Compound	Case	Functional	Remark	Result
nitrided GeO2 on Ge(001)	O atom (bonded to 1 P at 1.60 Å and 1 Ge at 1.75 Å with an angle of 141°; bonded to the added P; 3.5 Å into the amorphous GeO2 from the interface) at a Ge dangling bond (backed by three O) with P in place of the Ge (charge 0; 5.1 Å into the amorphous GeO2 from the interface) in a stack	HSE06 ΔSCF	atoms' shifts narrowly missed their lab check; one small model of the interface	O 1s chemical shift from the average binding energy in the bulk-like region of the amorphous GeO2 in the absence of the defect -0.05 eV
amorphous phase of In-Ga-Zn-O with 2:1:3 cation stoichiometry	O atom (neighbours Zn at 1.89 Å (which has 3 O), Zn at 1.89 Å (4 O), In at 2.00 Å (5 O); 2.52 Å from the defect) at an O vacancy holding one H (charge -1; as H on metal; the missing O was bonded to 2 In and 2 Zn; nearest metals Zn at 1.7 Å, In at 1.8 Å, Zn at 2.0 Å, In at 2.4 Å and In at 3.5 Å)	LAK ΔSCF on r2SCAN geometries	not checked against measurements; a learned potential made the glass; it may ionize in a larger cell; metals trap two of the electrons, and in HSE06 such forms are almost never as stable as charge +1; without the cell's charged background, about 0.2 eV higher per unit of positive charge	E_B(O 1s) − ⟨E_B(O 1s, defect-free film)⟩ -0.56 eV
amorphous ZrO2 on amorphous Al2O3	O atom (bonded to 3 Zr at 2.02 to 2.25 Å; 4.0 Å from the defect's centre; 4.8 Å into the amorphous ZrO2 from the interface) at interstitial H (charge -1; 2.0 Å into the amorphous ZrO2 from the interface) in a stack	HSE06 ΔSCF	atoms' shifts narrowly missed their lab check; one small model of the interface	O 1s chemical shift from the average binding energy in the bulk-like region of the amorphous ZrO2 in the absence of the defect -0.28 eV
amorphous phase of In-Ga-Zn-O with 3:1:2 cation stoichiometry	O atom (neighbours Ga at 1.93 Å (which has 5 O), In at 2.18 Å (6 O), In at 2.20 Å (6 O), In at 2.23 Å (5 O); 3.97 Å from the defect) at an O vacancy with one H 2.0 Å away (charge -1; as H on metal; the missing O was bonded to 3 In; the metals nearest to the vacant site are In at 1.7 Å, In at 1.7 Å, In at 2.2 Å, Ga at 3.6 Å and Ga at 3.6 Å)	HSE06 ΔSCF on r2SCAN geometries	not checked against measurements; a learned potential made the glass; metals trap two of the electrons, and in HSE06 such forms are almost never as stable as charge +1; without the cell's charged background, about 0.2 eV higher per unit of positive charge	E_B(O 1s) − ⟨E_B(O 1s, defect-free film)⟩ -0.36 eV
amorphous phase of In-Ga-Zn-O with 5:1:3 cation stoichiometry	O atom (neighbours Zn at 1.96 Å (which has 3 O), Zn at 2.05 Å (5 O), In at 2.13 Å (6 O), In at 2.28 Å (5 O); 2.53 Å from the defect) at an O vacancy with one H 3.0 Å away (charge -1; as H on metal; the missing O was bonded to 1 Ga and 2 Zn; the metals nearest to the vacant site are Ga at 1.6 Å, Zn at 1.7 Å, Zn at 2.0 Å, Zn at 3.0 Å and Zn at 3.2 Å)	HSE06 ΔSCF on r2SCAN geometries	not checked against measurements; a learned potential made the glass; it may ionize in a larger cell; metals trap two of the electrons, and in HSE06 such forms are almost never as stable as charge +1; without the cell's charged background, about 0.2 eV higher per unit of positive charge	E_B(O 1s) − ⟨E_B(O 1s, defect-free film)⟩ -0.66 eV
SiO2 layer on the 4H-SiC(1-100) surface	O atom (bonded to 1 H at 0.96 Å and 1 Si at 1.64 Å with an angle of 114°; bonded to the added H; 1.7 Å into the amorphous SiO2 from the interface) at interstitial H (charge 0; spin moment 1 μB; 1.8 Å into the amorphous SiO2 from the interface) in a stack	PBEsol ΔSCF on HSE06 geometries	atoms' shifts narrowly missed their lab check; one small model of the interface; the mean of any spin-split line; its carriers may lie in a trap of the stack's own; the H stays a proton, with its electrons on the stack's own atoms	O 1s binding energy shift with respect to the same atom without the defect 0.05 eV
Ga2O3 (amorphous)	O atom (neighbours Ga at 1.83 Å (which has 4 O), Ga at 1.89 Å (5 O), Ga at 2.14 Å (5 O); 1.59 Å from the defect) at an O vacancy (charge +2; the missing O was bonded to 3 Ga; nearest metals Ga at 1.4 Å, Ga at 2.0 Å, Ga at 2.3 Å, Ga at 2.7 Å and Ga at 3.3 Å)	LAK ΔSCF on r2SCAN geometries	not checked against measurements; a learned potential made the glass; without the cell's charged background, about 0.2 eV higher per unit of positive charge	E_B(O 1s) − ⟨E_B(O 1s, defect-free film)⟩ -0.68 eV
interface model of orthorhombic Hf0.5Zr0.5O2(100) on a-SiO2	O atom (bonded to 2 Si at 1.62 to 1.63 Å with an angle of 143°; 5.2 Å from the defect's centre; 4.5 Å into the amorphous SiO2 from the other interface) at an O vacancy (charge 0; 4.6 Å into the amorphous SiO2 from the interface) in a stack	r2SCAN ΔSCF on HSE06 geometries	atoms' shifts narrowly missed their lab check; one small model of the interface; the alloy is an ordered stand-in	O 1s binding energy shift with respect to the same atom without the defect -0.03 eV